HfPb2GeO8 (Cmmm)
functional: r²SCAN
ρ_calc: 8.841 g/cm^3
mean distance to the closest neighbouring atom: 1.992 Å
cell length a: 6.804 Å
cell parameter along the b axis: 6.804 Å
lattice parameter c: 6.439 Å
average nearest-neighbor distance at the 6-coordinate Pb site: 2.159 Å

beta-TaNO (P21/c)
functional: r²SCAN
Ta–neighbour distance averaged over the 7 closest atoms: 2.092 Å